| compound | case | method | remark | result |
|---|---|---|---|---|
| fluorite-type PtSn₂ | r2SCAN structure | LAK + Boltzmann transport with a constant relaxation time | the same calculation in r2SCAN missed its lab check on Hall coefficients for a constant mean free path; the mean Hall coefficient's sign depends on the scattering that is assumed | ordinary weak-field Hall coefficient at 295 K (negative if electron-like) 0.875 ×10⁻¹⁰ m³/C |
| hydroxylated m-ZrO₂(-111) (4.5 bridging OH nm⁻²) | reaction O-H* + MoO2Cl2 → O-MoO2Cl* + HCl (first ligand exchange), 1.33 nm² cell | transition-state theory on ωB97M-V//r2SCAN+rVV10 | r2SCAN+rVV10 missed its lab check on barriers | log10 of the rate constant of crossing the barrier in s⁻¹ (from the adsorbed state, 100 °C) 1.7; log10 of the rate constant of crossing the barrier in s⁻¹ (from the adsorbed state, 200 °C) 4.0; log10 of the rate constant of crossing the barrier in s⁻¹ (from the adsorbed state, 300 °C) 5.5; log10 of the rate constant of crossing the barrier in s⁻¹ (from the adsorbed state, 400 °C) 6.6 |
| CNH(a) → CN(a) + H(a) on HfN(100)-Hf/N | - | harmonic transition-state theory on optB88-vdW//rev-vdW-DF2 | the same calculation in rev-vdW-DF2 missed its lab check on barriers; the program warned about an electronic state | log10 of the forward rate constant in s⁻¹ (200 °C) 6.0; log10 of the forward rate constant in s⁻¹ (300 °C) 7.4; log10 of the forward rate constant in s⁻¹ (400 °C) 8.3; log10 of the backward rate constant in s⁻¹ (300 °C, per site at unit coverages) -3.1 |
| C in place of one Si atom 1.9 Å below the Co/Si-terminated CoSi2(110) surface | - | BEEF-vdW on rescaled rev-vdW-DF2 geometries | the same calculation in rev-vdW-DF2 missed its lab check on pure metals | substitution energy (C taken from gaseous CH4 minus 2 H2, Si returned to solid Si) 3.46 eV; segregation energy (from the like site 3.8 Å deep, negative if this site is favored) -0.35 eV |
| octafluorocyclobutane adsorbed on bare C54-TiSi2(001) | coverage 0.64 per nm², intact | optB88-vdW | not checked against measurements; the thin slab distorts; the surface is metastable, as it has a lower form; at best metastable, as a reacted form is lower in r2SCAN+rVV10 | adsorption energy (negative if bound) -0.49 eV |
| the gas-phase dissociative ionization e⁻ + W(vinyl)F5 → WF5⁺ + C2H3 + 2 e⁻ | - | ωB97M-V//ωB97X-D3(BJ) | not checked against measurements | thermochemical threshold energy at 0 K 11.47 eV |
| the gas-phase dissociation TeMe(CF3)⁺ → Te(CF3) + CH3⁺ | - | ωB97M-V//ωB97X-D3(BJ) | not checked against measurements | dissociation energy at 0 K 3.44 eV |
| single Zr vacancy on Al₃Zr(100) (L12 structure, Al/Zr termination) | ideal cut, lowest-energy termination | RPBE | not checked against measurements | effective formation energy (against the bulk, stoichiometric crystal at 300 °C) 0.59 eV |